Computed values

## orthorhombic RuAsP (Pmn2_1, no. 31), temperature: 600 K
r2SCAN meta-GGA results
lattice thermal conductivity within one 100 nm grain (a): 12 W/(m K)
lattice thermal conductivity within one 100 nm grain (b): 9.3 W/(m K)
lattice thermal conductivity within one 100 nm grain (c): 10 W/(m K)

## monoclinic SnCdAsP (Cc, no. 9), temperature: 600 K
r²SCAN+rVV10 results
lattice thermal conductivity within one 100 nm grain (a): 2.1 W/(m K)
lattice thermal conductivity within one 100 nm grain (b): 2.1 W/(m K)
lattice thermal conductivity within one 100 nm grain (c): 2.1 W/(m K)

## orthorhombic Ga2BaO3S (Imm2, no. 44), temperature: 300 K
r2SCAN meta-GGA results
lattice thermal conductivity within one 100 nm grain (a): 1.7 W/(m K)
lattice thermal conductivity within one 100 nm grain (b): 1.1 W/(m K)
lattice thermal conductivity within one 100 nm grain (c): 1.3 W/(m K)

## triclinic SmBO3 (P-1, no. 2), temperature: 300 K
r2SCAN meta-GGA results
lattice thermal conductivity within one 100 nm grain (a): 2.7 W/(m K)
lattice thermal conductivity within one 100 nm grain (b): 2.5 W/(m K)
lattice thermal conductivity within one 100 nm grain (c): 2.6 W/(m K)

## NbBr4 (C2/m), at 600 K
r²SCAN+rVV10 results
lattice thermal conductivity within one 100 nm grain (a): 0.31 W/(m K)
lattice thermal conductivity within one 100 nm grain (b): 1.8 W/(m K)
lattice thermal conductivity within one 100 nm grain (c): 0.32 W/(m K)

## tolbachite (CuCl2), temperature: 300 K
r²SCAN+rVV10 results
lattice thermal conductivity within one 100 nm grain (a): 1.4 W/(m K)
lattice thermal conductivity within one 100 nm grain (b): 9.6 W/(m K)
lattice thermal conductivity within one 100 nm grain (c): 0.64 W/(m K)

## Ge-III, temperature: 300 K
r2SCAN meta-GGA results
lattice thermal conductivity within one 100 nm grain (a): 6.1 W/(m K)
lattice thermal conductivity within one 100 nm grain (b): 6.1 W/(m K)
lattice thermal conductivity within one 100 nm grain (c): 3.9 W/(m K)

## rhombohedral PtMgF6 (R-3, no. 148), temperature: 300 K
r2SCAN meta-GGA results
lattice thermal conductivity within one 100 nm grain (a): 6.4 W/(m K)
lattice thermal conductivity within one 100 nm grain (b): 6.4 W/(m K)
lattice thermal conductivity within one 100 nm grain (c): 8.6 W/(m K)

## orthorhombic CuCaO2 (Cmcm, no. 63), temperature: 600 K
r2SCAN meta-GGA results
lattice thermal conductivity within one 100 nm grain (a): 2.3 W/(m K)
lattice thermal conductivity within one 100 nm grain (b): 2.8 W/(m K)
lattice thermal conductivity within one 100 nm grain (c): 4.3 W/(m K)

## double perovskite IrLuSr2O6, temperature: 300 K
r2SCAN meta-GGA results
lattice thermal conductivity within one 100 nm grain (a): 2.8 W/(m K)
lattice thermal conductivity within one 100 nm grain (b): 2.8 W/(m K)
lattice thermal conductivity within one 100 nm grain (c): 2.9 W/(m K)

## Gd2SnS5 (Pbam), at 300 K
r2SCAN meta-GGA results
lattice thermal conductivity within one 100 nm grain (a): 1.7 W/(m K)
lattice thermal conductivity within one 100 nm grain (b): 2.2 W/(m K)
lattice thermal conductivity within one 100 nm grain (c): 3.4 W/(m K)

## MgNi4O8 (R-3m), at 300 K
r²SCAN+U results
lattice thermal conductivity within one 100 nm grain (a): 24 W/(m K)
lattice thermal conductivity within one 100 nm grain (b): 24 W/(m K)
lattice thermal conductivity within one 100 nm grain (c): 4.8 W/(m K)

## trigonal GaKPH (P3m1, no. 156), temperature: 600 K
r2SCAN meta-GGA results
lattice thermal conductivity within one 100 nm grain (a): 2.2 W/(m K)
lattice thermal conductivity within one 100 nm grain (b): 2.2 W/(m K)
lattice thermal conductivity within one 100 nm grain (c): 1.4 W/(m K)

## Bi3ScS6 (R-3), at 300 K
r²SCAN+rVV10 results
lattice thermal conductivity within one 100 nm grain (a): 1.1 W/(m K)
lattice thermal conductivity within one 100 nm grain (b): 1.1 W/(m K)
lattice thermal conductivity within one 100 nm grain (c): 0.87 W/(m K)

## AuSiP (R3m), at 300 K
r2SCAN meta-GGA results
lattice thermal conductivity within one 100 nm grain (a): 14 W/(m K)
lattice thermal conductivity within one 100 nm grain (b): 14 W/(m K)
lattice thermal conductivity within one 100 nm grain (c): 14 W/(m K)

## rhombohedral BiSbTe2S (R3m, no. 160), temperature: 300 K
r²SCAN+rVV10 results
lattice thermal conductivity within one 100 nm grain (a): 1.5 W/(m K)
lattice thermal conductivity within one 100 nm grain (b): 1.5 W/(m K)
lattice thermal conductivity within one 100 nm grain (c): 0.29 W/(m K)

## tetragonal ordered Mg0.5Zn0.5Te (I-42d, no. 122), temperature: 300 K
r²SCAN+rVV10 results
lattice thermal conductivity within one 100 nm grain (a): 4.1 W/(m K)
lattice thermal conductivity within one 100 nm grain (b): 4.1 W/(m K)
lattice thermal conductivity within one 100 nm grain (c): 3.9 W/(m K)

## monoclinic MnLaOSe2 (C2/m, no. 12), temperature: 300 K
r2SCAN meta-GGA results
remark: metallic, and in good metals electrons carry most of the heat; the lattice part leaves out scattering by electrons, so may be too high
lattice thermal conductivity within one 100 nm grain (a): 2.6 W/(m K)
lattice thermal conductivity within one 100 nm grain (b): 3.1 W/(m K)
lattice thermal conductivity within one 100 nm grain (c): 2.0 W/(m K)

## triclinic AlPSe3S (P1, no. 1), temperature: 300 K
r²SCAN+rVV10 results
lattice thermal conductivity within one 100 nm grain (a): 2.7 W/(m K)
lattice thermal conductivity within one 100 nm grain (b): 2.6 W/(m K)
lattice thermal conductivity within one 100 nm grain (c): 3.0 W/(m K)

## trigonal PtNa2TeO6 (P-31c, no. 163), temperature: 600 K
r2SCAN meta-GGA results
lattice thermal conductivity within one 100 nm grain (a): 4.6 W/(m K)
lattice thermal conductivity within one 100 nm grain (b): 4.6 W/(m K)
lattice thermal conductivity within one 100 nm grain (c): 1.1 W/(m K)

## orthorhombic Al2YbS4 (Cccm, no. 66), temperature: 300 K
r2SCAN meta-GGA results
lattice thermal conductivity within one 100 nm grain (a): 4.6 W/(m K)
lattice thermal conductivity within one 100 nm grain (b): 1.2 W/(m K)
lattice thermal conductivity within one 100 nm grain (c): 1.1 W/(m K)

## Ba2SrI6 (P-62m), at 300 K
r²SCAN+rVV10 results
lattice thermal conductivity within one 100 nm grain (a): 0.46 W/(m K)
lattice thermal conductivity within one 100 nm grain (b): 0.46 W/(m K)
lattice thermal conductivity within one 100 nm grain (c): 0.56 W/(m K)

## LaAgO3 (Pbcm), at 600 K
r2SCAN meta-GGA results
lattice thermal conductivity within one 100 nm grain (a): 1.9 W/(m K)
lattice thermal conductivity within one 100 nm grain (b): 2.1 W/(m K)
lattice thermal conductivity within one 100 nm grain (c): 3.6 W/(m K)

## triclinic C6H6NO8PrS (P-1, no. 2), temperature: 300 K
r²SCAN+rVV10 results
lattice thermal conductivity within one 100 nm grain (a): 1.6 W/(m K)
lattice thermal conductivity within one 100 nm grain (b): 1.6 W/(m K)
lattice thermal conductivity within one 100 nm grain (c): 1.4 W/(m K)